{"formula": "AuBa₆P₃", "sg": "P2₁/m", "xc": "r²SCAN shifted to the HSE06 gap + SOC", "refractive index at 589 nm (at 3° from c)": 2.73, "refractive index at 589 nm (along b)": 3.03, "refractive index at 589 nm (nearly perpendicular to the bc plane)": 3.32}
{"formula": "Fr₄IBr₃", "sg": "Cmmm", "xc": "r²SCAN+rVV10", "electron effective mass [m_e]": 0.34}
{"formula": "Al₂Zn₃Mg₂", "sg": "C2/m", "xc": "r2SCAN", "interband ε2 (0.5 eV)": 146, "interband ε2 (0.75 eV)": 94, "interband ε2 (1 eV)": 58, "interband ε2 (1.25 eV)": 37, "interband ε2 (1.5 eV)": 27, "interband ε2 (2 eV)": 32}
{"formula": "CuBaPS₄", "sg": "I-4", "xc": "HSE06", "calculated band gap [eV]": 3.15}
{"formula": "IrKCl₆", "sg": "C2/c", "xc": "r²SCAN+rVV10 shifted to the HSE06 gap", "refractive index at long wavelengths": 2.51, "electronic permittivity": 6.28, "refractive index at 589 nm": 1.92, "birefringence at long wavelengths": 0.428, "birefringence at 589 nm": 0.866, "onset of direct absorption at 1 per μm [eV]": 1.22}
{"formula": "vanadium dioxide (VO₂)", "sg": "Pnma", "xc": "r²SCAN+U", "electrons per atom (filled shells, V 3d)": 3.0, "band centre from the valence band top (filled shells, V 3d) [eV]": -3.96, "electrons per atom (filled shells, O 2p)": 4.8, "band centre from the valence band top (filled shells, O 2p) [eV]": -4.44}
{"formula": "MgCaSrSbAs", "sg": "Cmc2₁", "xc": "r²SCAN+rVV10", "bulk over shear modulus": 1.42, "longitudinal sound speed [km/s]": 4.56, "transverse sound speed [km/s]": 2.75, "mean sound speed [km/s]": 3.04, "Debye temperature [K]": 296, "minimum lattice thermal conductivity [W/(m K)]": 0.60}
{"formula": "UInTl₂S₄", "sg": "P2/m", "xc": "HSE06", "calculated band gap [eV]": 0.00}
{"formula": "Al₄Ir₂RhCa", "sg": "R-3m", "xc": "r2SCAN", "interband ε2 (3 eV)": 10, "interband ε2 (5 eV)": 5.2}
{"formula": "IrRhAsO₆", "sg": "P-31c", "xc": "r2SCAN", "magnetic moment [μB/atom]": 0.11}
{"formula": "Ga₂RhY₂", "sg": "C2/m", "xc": "r2SCAN", "states at the Fermi level [per eV per atom]": 0.46}
{"formula": "PrIr3B2", "sg": "P6/mmm", "xc": "r2SCAN", "remark": "metallic, and in good metals electrons carry most of the heat", "bulk over shear modulus": 3.02, "longitudinal sound speed [km/s]": 4.73, "transverse sound speed [km/s]": 2.27, "mean sound speed [km/s]": 2.55, "Debye temperature [K]": 316, "minimum lattice thermal conductivity [W/(m K)]": 0.90}